Computed values

[LDA] face-centered cubic Pt, (110) slab, 5.6-Å-thick slab: N(E) within ~0.2 eV of EF = 1.978 states/eV per atom